[revPBE] BaSrZr2O6 (P4/mmm) (remark: doubtful: it includes the strain energy of another functional's geometry): E_f = -3.11 eV/atom
[PET-OMat-S+D3(BJ) (machine-learned potential)] Zn2GeP2I2 (C2): E_f = -0.18 eV/atom